rev-vdW-DF2 predicts that distorted cubic TaN(100), bare, with adsorbed CH3 (non-dissociative adsorption, θ = 0.65 nm⁻²) (remark: the thin slab distorts; the surface is metastable, as it has a lower form) has a length of the shortest adsorbate-to-surface C-Ta bond of 2.21 Å.